Computed values

Task: estimate the DFT-r2SCAN result for an In atom (bonded to 6 O; 3.75 Å from the defect) at interstitial H (charge -1; as H on metal; nearest metals Ga at 1.7 Å, In at 1.9 Å, Ga at 3.1 Å, Ga at 3.2 Å and In at 3.2 Å) in amorphous ternary oxide containing indium and gallium in a mole ratio of 1 to 2 (remark: such values missed their lab check, which had only other elements; a learned potential made the glass; usually not the lowest form at this charge; includes a lasting rearrangement of the glass).
Answer: ¹¹⁵In NQCC (C_Q) 209 MHz and quadrupolar asymmetry parameter ηQ 0.49

Task: estimate the PBEsol ΔSCF on r²SCAN+rVV10 geometries result for an F atom (bonded to 2 W of the surface; one of 2 alike) of the adsorbed product of the step WF5* → WF4* + F* (earlier: WF6 dissociates at its bond to F) on bare W(110) (coverage 0.88 per nm²) (remark: not checked against measurements; the product may have lower forms).
Answer: F 1s BE shift (after adding the work function of the surface without adsorbates, reference: F attached to W in WF6 vapor) -3.85 eV

Q: What does r²SCAN on PBEsol geometries give for Mn solute substituting for Pt at the 60° dislocation with Burgers vector 1/2⟨110⟩ in Pt (space group Fm-3m) (Burgers vector 1/2⟨110⟩, line along ⟨110⟩, glide plane (111), one defect per 8.3 Å of line) (remark: this method missed its lab check in other metals; relaxed with another moment than this method's; only the best place tried, as it's hardly bound or is repelled)?
A: The defect–dislocation binding energy, positive for attraction is -0.01 eV.

Q: What does RPBE on r²SCAN geometries give for solute Mg atoms in HfN (space group Fm-3m) (rich limits set by the pure elements or spontaneous vacancies, ignoring other compounds) (remark: not checked against measurements)?
A: The equilibrium activation energy for diffusion by the interstitial mechanism, relative to its most stable site (Hf-rich limit) is 10.86 eV and the equilibrium activation energy for diffusion by the interstitial mechanism, relative to its most stable site (N-rich limit) is 11.62 eV.

Q: What does HSE06-D3(BJ)//r²SCAN+rVV10 give for the reaction AsH2C(CH3)3(g) → AsHC(CH3)3* + H* (dissociative adsorption; AsHC(CH3)3 goes to the Ge atom and H to the Sn atom) at the two atoms of one dimer (bare Ge and bare Sn) on otherwise H-covered Ge(001)-2×1 (2.56 nm² cell) (remark: r2SCAN+rVV10 missed its lab check on barriers)?
A: The Ea from the adsorbed state is 0.95 eV, the apparent activation energy (TS relative to the separated reactants) is -0.57 eV and the energy barrier of the reverse step is 1.23 eV.

Q: What does DFT-r2SCAN give for an O atom (bonded to 2 In and 1 Ga at 1.81 to 2.18 Å) in amorphous ternary oxide containing indium and gallium in a mole ratio of 1 to 1 (defect-free, quenched sample 7) (remark: such values missed their lab check; a learned potential made the glass)?
A: The nuclear quadrupole coupling constant C_Q of ¹⁷O is 6.64 MHz and the quadrupolar asymmetry parameter ηQ is 0.05.

Task: estimate the DFT-r2SCAN result for an ordered alloy formed by replacing 1 out of every 16 Ru atoms with W in Ru (space group P6_3/mmc) (neutral Ru15W cell of symmetry P-6m2, in tension along [0001], other stresses relaxed).
Answer: Cauchy stress at 1% tensile strain 5.78 GPa, Cauchy stress at 2.5% tensile strain 13.9 GPa, Cauchy stress at 5% tensile strain 25.8 GPa, Cauchy stress at 7.5% tensile strain 35.8 GPa, Cauchy stress at 10% tensile strain 43.7 GPa and Cauchy stress at 11.2% tensile strain 46.3 GPa

Q: What does DFT-PBEsol give for a hydrogen adatom on molybdenum (100)?
A: The shortest adatom–Mo bond length at the global-minimum site is 1.89 Å, the height above the topmost atom of the clean surface at the most stable adsorption site is 1.18 Å, the Bader charge in the most favourable adsorption site is -0.43 e and the absolute value of the Hirshfeld-projected spin moment on the adatom, most stable site is 0.00 μ_B.

Q: What does HSE06 on r²SCAN+rVV10 geometries give for B+La co-substituted rocksalt AlN (cation-site fractions: 8.33% B, 8.33% La) (stress-free, one quasi-random Al40B4La4N48 cell) (remark: this method missed its lab check)?
A: The calculated band gap (counting any defect levels) is 4.03 eV.

Task: estimate the HSE06-D3(BJ)//r²SCAN+rVV10 result for the reaction N-SiH(NMe2)2* + NH2 → N-SiH(NH2)(NMe2)* + NMe2 (ligand's substitution by a radical; following N-H* + SiH(NMe2)3 → N-SiH(NMe2)2* + HNMe2; the grafted Si is bonded to one NH of the surface) on β-Si3N4(0001) with mixed NH2 (6.0 per nm²) and NH (6.0 per nm²) termination (1.50 nm² cell) (remark: not checked against measurements; a barrierless path may exist; an electron probably moves on adsorption; the surface has already gained unpaired spins).
Answer: Ea from the adsorbed state 0.45 eV

Q: What does PBEsol ΔSCF on r²SCAN+rVV10 geometries give for a surface O atom (bonded to 3 Hf, and to S of the adsorbate; 0.7 Å below the adsorbate-free surface's top heavy atom) beside intact adsorbed SOCl2 on hydroxylated monoclinic HfO2(-111), with 2.3 terminal OH and 2.3 bridging OH per nm² (coverage 0.76 per nm²) (remark: its lab check passed, but had no case like this; partly dissociated, with a bond stretched by over 18%; at best metastable, as a reacted form is lower)?
A: The O 1s binding energy (referenced to the vacuum level of the adsorbate-free surface, calibrated to one measured line) is 537.09 eV and the O 1s chemical shift referenced to the substrate's own O 1s line is 1.74 eV.

Task: estimate the BEEF-vdW on rev-vdW-DF2 geometries result for an ordered monolayer of the carboxylic acid C13H26O2 (R-COOH → RCOO* + ½ H2, R = dodecyl) on bare WC(0001), ending in W (5.47 molecules per nm², 2 per cell) (remark: this kind of calculation missed its lab check; such changes were mostly too negative; a carboxylate has bent over, and binds through its carbon too).
Answer: ΔWF upon coating -1.15 eV